Task: estimate the SevenNet-l3i5+D3(BJ) (machine-learned potential) result for RbAlHf₂SO₅ (space group Pmmm) (remark: doubtful: the cell and its end members may not have kept one structure).
Answer: energy of mixing from RbAlHf2O6 and RbAlHf2S6 in the P4/mmm structure 143.1 meV/atom